Computed values

Formula, Symmetry, Theory, Shear modulus G [GPa], Young's modulus [GPa]
Sc11Cu4In9, Cmmm, r2SCAN meta-GGA, 40, 103
Mg2Ga2S5, P-3m1, r2SCAN+rVV10, 27, 68
KMn2N2, I4/mmm, r2SCAN meta-GGA, 23, 60
Nb5CuSn3, P63/mcm, r2SCAN+rVV10, 95, 240
TlV4O10, C2/m, r2SCAN meta-GGA, 32, 83
Y5In2O2, Imma, r2SCAN meta-GGA, 35, 91
Co2SbO6, P-31m, r2SCAN+rVV10, 133, 340
Nd3CuGe2, Pnma, r2SCAN meta-GGA, 42, 105
ScGeO, P4/nmm, r2SCAN meta-GGA, 26, 71
Ti6CN, C2, r2SCAN meta-GGA, 39, 106
FeRh4Si2, R-3m, r2SCAN meta-GGA, 95, 250
Ho6RhSb2, P-62m, r2SCAN+rVV10, 38, 96
Al2BiP, I-42d, r2SCAN meta-GGA, 37, 94
Hf15AuC8N8, P1, r2SCAN meta-GGA, 170, 415
CuPt-ordered GaAlAs2, R3m, r2SCAN+rVV10, 46, 115
WSi, P4/nmm, r2SCAN meta-GGA, 181, 440
Ga2TeS2, Cc, r2SCAN+rVV10, 22, 56
Heusler Co2FeSi, -, r2SCAN meta-GGA, 124, 315
Na2ZrS3, C2/m, r2SCAN meta-GGA, 32, 78
BaDyCuTe3, Cmcm, r2SCAN+rVV10, 22, 56
CuGeSbSe, R3m, r2SCAN meta-GGA, 30, 76
TaNb2C2, R-3m, r2SCAN meta-GGA, 147, 373
InP3, R-3m, r2SCAN+rVV10, 28, 74
ThNiSi2, Cmcm, r2SCAN meta-GGA, 83, 209
Ta5Te2, I4/mmm, r2SCAN+rVV10, 34, 89
NaAsF6, Fm-3m, r2SCAN+rVV10, 11, 30
ScZr3N4, Pm-3m, DFT (PBEsol), 172, 423
Ag2CdIn2S5, I-42d, r2SCAN meta-GGA, 15, 42
HfFeAs, Pnma, r2SCAN meta-GGA, 77, 196
PbTb5Te4, I4/m, r2SCAN+rVV10, 34, 88
Rb2CeO3, C2/m, r2SCAN meta-GGA, 28, 74
CaCu2Zn3, P6/mmm, r2SCAN meta-GGA, 40, 103